## N dopant at the O site of amorphous In-Zn-O with cation ratio In:Zn = 1:5, fourfold oxygen site, bonds before substitution 1.96, 1.98 and 2.00 Å to Zn and 2.23 Å to In, εF at the CBM, ½N2 and ½O2 as references
DFT-HSE06 results
remark: a learned potential made the glass; not checked against measurements, and a related check on crystals missed; one site in one model
E_form, charge state +1: 5.57 eV
E_form, charge state -1: 4.07 eV

## wurtzite-structure AlN with 4.17% of its cation sites occupied by La, zero external stress, random alloy modelled by one Al46La2N48 SQS, no domain walls
r²SCAN+rVV10 results
remark: not checked against measurements
elastic constant C11: 370 GPa
elastic constant C12: 138 GPa
elastic constant C13: 108 GPa
elastic constant C33: 359 GPa
elastic constant C44: 108 GPa

## the gas-phase dissociative electron attachment e⁻ + Ru(CO)3(tBu-dad) → Ru(CO)2(tBu-dad)⁻ + CO, tBu-dad: 1,4-di-tert-butyl-1,4-diazabutadiene
B2GP-PLYP-D3(BJ)//ωB97X-D3(BJ) results
remark: not checked against measurements; spin-contaminated
thermochemical onset at 0 K: -0.63 eV

## a-SiO2 with 4.1 OH/nm², reaction O-H* + O-GaEt2* → (O)2GaEt* + C2H6 (later ligand exchange; following O-H* + GaEt3 → O-GaEt2* + C2H6; the grafted Ga is bonded to one O and one OH of the surface), 1.45 nm² surface cell
r²SCAN+rVV10 results
remark: one patch of a glass that a learned potential made
zero-point energy difference between transition state and initial state: -0.12 eV
zero-point energy correction to the reaction energy to the separated products: -0.03 eV

## a-Al2O3 (7.2 OH/nm²), reaction O-[C4H12NSi]* + MoCl5 → O-MoCl4* + [C4H12NSi]Cl at a full inhibitor layer of bis(dimethylamino)dimethylsilane (bound by SiMe2(NMe2)2 + H* → SiC4H12N* + C2H7N; 1.8 per nm²), 1.11 nm² supercell, gas pressure 10 Pa
transition-state theory on rev-vdW-DF2//r²SCAN+rVV10 results
remark: not checked against measurements; an unconfirmed saddle; one patch of a glass that a learned potential made; other bonds change too; the slab has a lower form; with estimated vibrations
log10 of the net rate per site in s⁻¹ at 250 °C, ignoring competing reactions: -8.3
log10 of the net rate per site in s⁻¹ at 400 °C, ignoring competing reactions: -7.0
log10 of the net rate per site in s⁻¹ at 550 °C, ignoring competing reactions: -6.1

## amorphous InGaZnO_x (In/Ga/Zn molar ratio 1/4/1), O atom (bonded to 3 Ga; 2.71 Å from the defect) at interstitial H (charge -1; as H on metal; nearest metals Zn at 1.6 Å, Ga at 1.8 Å, Ga at 2.7 Å, Ga at 3.4 Å and Ga at 3.4 Å)
DFT-r2SCAN results
remark: not checked against measurements; a learned potential made the glass; usually not the lowest form at this charge; without the cell's charged background, about 0.2 eV higher per unit of positive charge; with the core hole its sign may differ
O 1s BE shift (initial state only) vs. mean O BE of the defect-free film: 0.27 eV
initial-state contribution to the O 1s binding energy shift, referenced to the same atom with no defect present: -0.29 eV

## β-Si3N4(0001) with 6.0 NH2 and 6.0 NH per nm², reaction N-H* + B2H6 → N-B2H5* + H2 (first ligand exchange), 1.50 nm² cell
ωB97M-V//r²SCAN+rVV10 results
remark: not checked against measurements
precursor-state adsorption energy before reaction (negative = bound): -0.35 eV
ΔE_rxn from the separated reactants to the separated products, at the most favourable site found: -1.29 eV

## Ti(0001) with a terrace I density of 0.8 per nm², etch step *TiI + *I → TiI2(g) (the Ti is an adatom, and takes I from the terrace), 1.19 nm² surface cell
rev-vdW-DF2//r²SCAN+rVV10 results
remark: not checked against measurements; its electronic state is in doubt; r2SCAN+rVV10's magnetism here may be an artefact; the open-shell product is less sure
ΔEr for forming the separated products: 5.42 eV
energy to desorb the gaseous product: 5.44 eV

## bare NiAl(110), surface Al atom (bonded to 6 Ni and 4 Al, and to O of the adsorbate; 0.1 Å above the adsorbate-free surface's top heavy atom; one of 2 alike) beside intact adsorbed O3, coverage 1.08 per nm²
r²SCAN on r²SCAN+rVV10 geometries results
remark: at best metastable, as a reacted form is lower
initial-state Bader charge of Al (no core hole): 1.79 e
Al Bader charge (core-hole state, incl. hole charge): 0.53 e

## pristine (100) surface of TiN, inhibitor layer of hexafluoroacetylacetone (enol) (bound by Hhfac → C5HO2F6* + ½ H2), 1.78 nm² supercell
rev-vdW-DF2//r²SCAN+rVV10 results
remark: r2SCAN+rVV10 missed its lab check on layers' densities and losses; its electronic state is in doubt; the full layer is bonded otherwise than a lone molecule
areal density at saturation (limit: no sites left, or further molecules bound more than 2.0 eV less strongly than the first): 2.8 molecules per nm²

## cubic CoSi2 (space group Fm-3m, no. 225), fluorite, sheared on the (111) plane in the [-1-12] direction, all other stresses relaxed to zero
DFT-r2SCAN results
remark: past the peak, where the crystal may have given way; past the first instability in r2SCAN
stored elastic energy under 42.9% shear deformation: 381.3 meV atom⁻¹

## cubic C (space group Fd-3m, no. 227), primary C recoil, struck atom bonded to 4 C, 35.7 eV transferred, single event, 184 atoms per cell, 0 K, initial momentum along [-1 0.19 0], 47° off the direction to a bonded atom, C lying 3.5 Å downrange at a lateral offset of 0.7 Å
RPBE on r²SCAN geometries results
remark: not checked against measurements
highest potential energy of any trajectory frame, referenced to the ideal crystal: 27.87 eV

## amorphous Ga2O3, Ga atom (bonded to 4 O; to 5 O without the defect; 3.93 Å from the defect) at an O vacancy (charge 0; the missing O was bonded to 3 Ga; nearest metals Ga at 1.6 Å, Ga at 1.6 Å, Ga at 1.9 Å, Ga at 3.4 Å and Ga at 3.5 Å)
HSE06 on r²SCAN geometries results
remark: such values missed their lab check; a learned potential made the glass
⁷¹Ga quadrupole coupling constant (C_Q): -7.0 MHz

## a-HfO2 (6.7 OH/nm²), reaction C6H13S* + H* → HexSH at a full inhibitor layer of hexanethiol (bound by HexSH + OH* → C6H13S* + H2O; 4.2 per nm²), 1.19 nm² supercell
transition-state theory on optB88-vdW//r²SCAN+rVV10 results
remark: r2SCAN+rVV10 missed its lab check on layers' densities and losses; one patch of a glass that a learned potential made; the loss may only thin the layer
log10 of the net rate per site in s⁻¹ at 150 °C, ignoring competing reactions: 3.5
log10 of the net rate per site in s⁻¹ at 250 °C, ignoring competing reactions: 6.5
log10 of the net rate per site in s⁻¹ at 350 °C, ignoring competing reactions: 8.4
log10 of the net rate per site in s⁻¹ at 450 °C, ignoring competing reactions: 9.8

## fcc-Rh(111)/C40-VSi2(0001) interface, listed bottom to top, 3:1 surface-cell match, strain ≤ 1.4%, close-packed rows parallel
DFT-r2SCAN results
remark: this method missed its lab check; an idealized interface
Wa for VSi2 over Rh: 4.88 J/m2

## outdiffusion of oxygen at the Mo3Si(110) surface with Si termination, 1.5 O atoms/nm², from the most stable subsurface site within 2.15 Å of the surface to the most stable surface site
RPBE on rescaled rev-vdW-DF2 geometries results
remark: not checked against measurements
overall activation barrier Ea (not ZPE-corrected): 0.04 eV

## isolated Ne⁰–Pt⁰ atom pair, b = 0 trajectory on the lowest electronic state found, as a function of relative translational energy
scalar-relativistic r²SCAN results
remark: not checked against measurements
r_min(E = 300 eV): 0.740 Å
r_min(E = 1000 eV): 0.524 Å
r_min(E = 3000 eV): 0.3585 Å

## polar orthorhombic Hf0.5Zr0.5O2 (space group 29) with cation-site Ca at 3.12% and compensating O vacancies on 1.56% of the O sublattice, film orientation (001), biaxial strain +1%, one Zr16Hf15CaO63 SQS, switching path: uniform, polar ↔ spacer layer swap
r²SCAN+rVV10 results
remark: not checked against measurements
barrier height for polarization switching: 33.1 meV per formula unit
energy of the switched state referenced to the as-built state, dopants staying on the same sites: 13.3 meV per formula unit
switched charge density along c divided by two (Ps): 46.3 μC/cm2

## formation of IrH2(CH2CHCH2)(CO)2 from Ir(CH2CHCH2)(CO)2 and H2 by gas-phase oxidative addition
PW6B95-D3(BJ)//ωB97X-D3(BJ) results
remark: the same calculation in ωB97M-V missed its lab check on transition metals' reaction enthalpies
ΔH_rxn at 298 K: -20.4 kJ mol⁻¹

## amorphous InGaZnO4, H atom (of a hydroxyl; nearest O at 1.035 and 1.48 Å; its O has Ga at 1.86 Å (which has 5 O), In at 2.17 Å (6 O)) at interstitial H (charge +1; as a hydroxyl; nearest metals Ga at 2.3 Å, Zn at 2.6 Å, In at 2.8 Å, In at 2.9 Å and In at 3.0 Å)
HSE06 on r²SCAN geometries results
remark: such values missed their lab check, which had only other elements; a learned potential made the glass; includes a lasting rearrangement of the glass
²H NMR quadrupolar coupling parameter C_Q: 0.128 MHz
electric-field-gradient (EFG) asymmetry η: 0.07

## surface reaction Co(CO)(NO)_ads → Co(CO)_ads + NO_ads over Co(0001)
rev-vdW-DF2 results
remark: this method missed its lab check; a ligand is bound by another atom than usual
activation energy (Ea) relative to the adsorbed reactant state: 0.40 eV

## gaseous Nb(OH), name: hydroxoniobium
binary-encounter-Bethe (BEB) theory on Hartree-Fock orbitals with an ωB97M-V threshold results
remark: not checked against measurements; Hartree-Fock's electronic state may differ from DFT's
⟨σ_ion v⟩ for Maxwellian electrons at kT_e = 2 eV: 1.3e-15 m³/s
⟨σ_ion v⟩ for Maxwellian electrons at kT_e = 3 eV: 5.7e-15 m³/s
⟨σ_ion v⟩ for Maxwellian electrons at kT_e = 5 eV: 2.3e-14 m³/s
⟨σ_ion v⟩ for Maxwellian electrons at kT_e = 10 eV: 7.8e-14 m³/s

## oxidative addition step Ir(acac)(CO) (g) + H2O (g) → IrH(acac)(OH)(CO) (g), acac: acetylacetonate
PBE0-D3(BJ)//ωB97X-D3(BJ) results
remark: the same calculation in ωB97M-V missed its lab check on activation energies
ΔH‡(298 K) relative to separated reactants on the singlet surface: -52.9 kJ mol⁻¹

## Y-substituted Al0.83Sc0.17N in the layered hexagonal phase, kept flat, with Y at 12.5% cation-site occupancy, σ = 0, single SQS configuration, Al34Sc8Y6N48
DFT-PBEsol results
remark: not checked against measurements
cell parameter a: 3.455 Å
cell length c: 4.338 Å

## a-SiOC (9 at.% C, H-free, Si42C10O64 supercell), one HF molecule, lowest-energy site in one cell, centered 2.59 Å from the nearest atom of the pristine glass, shortest contact H–O 1.71 Å
r²SCAN on r²SCAN+rVV10 geometries results
remark: not checked against measurements; the glass is a bond-switching model; for the intact gas, which may also react with the glass
solution energy (relative to the free gas, negative if bound): -0.39 eV

## (000-1) surface of 4H-SiC with H adsorbed on the remaining sites, reaction H(g) + SiH3* → SiH2* + H2(g) (abstraction by a radical) at a surface C atom, with H bonded to a neighboring C, cell area 0.98 nm²
rev-vdW-DF2//r²SCAN+rVV10 results
remark: not checked against measurements
energy of adsorption of the unreacted species (exothermic taken as negative): -0.09 eV
reaction energy after byproduct desorption, relative to the separated reactants: -0.83 eV
energy change on going from infinitely separated reactants to surface-bound products, before any desorb: -0.89 eV
energy of desorption of the volatile reaction product: 0.06 eV

## HCOOH* + O* → HCOO* + OH* step on the (110) surface of W
r²SCAN+rVV10//rev-vdW-DF2 results
remark: the same calculation in rev-vdW-DF2 missed its lab check
activation energy Ea (reference: reactants adsorbed separately): 0.38 eV

## reaction HF + [Si(OH)3(BH3)]⁻ = SiF(OH)3 + [BH4]⁻ (aqueous, as written), non-ionized species at 1 mol·L⁻¹ in pure water, solvent not modeled explicitly
r²SCAN-D4/SMD//B3LYP-D4 results
remark: ωB97M-V favors borates' fluorination far too much, to judge by measurements; the continuum hydrates HF too weakly
free-energy change ΔG from reactants to products at 25 °C: -148.8 kJ mol⁻¹

## isolated Ru⁰–Te⁰ atom pair, for the lowest-energy unrestricted determinant found
scalar-relativistic r²SCAN results
total spin squared ⟨S²⟩ at an interatomic distance of 0.35 Å: 2.02
total spin squared ⟨S²⟩ at an interatomic distance of 0.4 Å: 6.01
total spin squared ⟨S²⟩ at an interatomic distance of 0.45 Å: 2.01
total spin squared ⟨S²⟩ at an interatomic distance of 0.5 Å: 6.01
total spin squared ⟨S²⟩ at an interatomic distance of 0.6 Å: 2.01
total spin squared ⟨S²⟩ at an interatomic distance of 0.7 Å: 2.01

## sixth transition state in the aqueous cleavage of the Si-N bond of Si(NH2)2(OH)-N(SiH3)2 (a cluster model of silicon nitride) by HF with H3O⁺, 3 further explicit waters, etchant at 1 mol/L, its parts already together, associative path; at this point: Si-N breaks
B3LYP-D4/C-PCM results
distance between the central Si and the leaving N: 2.635 Å
magnitude of the imaginary frequency ν‡: 92 1/cm

## amorphous InGaZnO_x (In/Ga/Zn molar ratio 1/3/6), Zn atom (bonded to 4 O at 1.88 to 1.99 Å), melt-quench model no. 1, without defects
HSE06 on r²SCAN geometries results
remark: such values missed their lab check; a learned potential made the glass
zinc-67 quadrupolar coupling C_Q: -17.8 MHz

## amorphous InGaZnO_x (In/Ga/Zn molar ratio 2/1/2), In atom (bonded to 5 O; 3.06 Å from the defect) at an O vacancy (charge +2; the missing O was bonded to 2 In and 1 Zn; nearest metals In at 2.3 Å, In at 2.4 Å, Zn at 2.8 Å, In at 2.8 Å and In at 3.1 Å)
HSE06 on r²SCAN geometries results
remark: such values missed their lab check, which had only other elements; a learned potential made the glass
¹¹⁵In NMR quadrupolar coupling parameter C_Q: -245 MHz